Simulation summary

PET-MAD-S 1.6+D3(BJ) (machine-learned potential) run on CsRbLiSb (P2_1/m) finished: transverse elastic wave velocity in the polycrystal = 1.417 km s⁻¹, Debye temperature Θ_D from the average sound velocity = 137.5 K